K₃Cu₂FeF₉ [P3̄m1] / r2SCAN+U / ΔH_f -2.52 eV atom⁻¹
ScMg3Zr2 [C2/m] / r²SCAN / ΔH_f 0.01 eV atom⁻¹
MgInCl₃ [Pnma] / r2SCAN+rVV10 / ΔH_f -1.74 eV atom⁻¹
BaLaSb₂S₆ [P2₁/c] / r2SCAN+rVV10 / ΔH_f -1.37 eV atom⁻¹
CaZn₆Al [P4/mmm] / r²SCAN / ΔH_f -0.12 eV atom⁻¹
Y₄Mo₄O₁₁ [Pbam] / r2SCAN+U / ΔH_f -2.84 eV atom⁻¹
AcVOSe₂ [C2/m] / r²SCAN / ΔH_f -2.23 eV atom⁻¹
Ni₂Pd₆Ag [P6̄m2] / r²SCAN / ΔH_f 0.05 eV atom⁻¹
CsNpF₄ [Pnma] / r2SCAN+U / ΔH_f -3.78 eV atom⁻¹
CsTl₂LaI₆ [R3] / r2SCAN+rVV10 / ΔH_f -1.30 eV atom⁻¹
Mn₄As₃ [C2/m] / r²SCAN / ΔH_f -0.41 eV atom⁻¹
LaMg3Sn2 [C2/m] / r²SCAN / ΔH_f -0.42 eV atom⁻¹
TaFe₉Al₂ [P4/mmm] / r²SCAN / ΔH_f -0.08 eV atom⁻¹
CmCr₂B₆ [Immm] / r²SCAN / ΔH_f -0.52 eV atom⁻¹
RaRuF₆ [R3̄m] / r²SCAN / ΔH_f -2.90 eV atom⁻¹
Li₄Ca₅Pt₄ [I4/m] / r²SCAN / ΔH_f -0.69 eV atom⁻¹
Cs₂CdFe₃F₁₂ [C2/m] / r2SCAN+U / ΔH_f -2.74 eV atom⁻¹
Nb2PdPt3 [Pmm2] / r²SCAN / ΔH_f -0.70 eV atom⁻¹
SrCo₂(PO₄)₂·2H₂O [C2/m] / r2SCAN+U / ΔH_f -2.02 eV atom⁻¹
LuTeBr [Pmmn] / r2SCAN+rVV10 / ΔH_f -1.75 eV atom⁻¹
Pd2TiSn [I4/mmm] / r²SCAN / ΔH_f -0.61 eV atom⁻¹
RaMg2OsH8 [P42/mmc] / r²SCAN / ΔH_f -0.48 eV atom⁻¹
LaTa2O5N [Pc] / r²SCAN / ΔH_f -3.04 eV atom⁻¹
LaMgCo [P-1] / r²SCAN / ΔH_f 0.04 eV atom⁻¹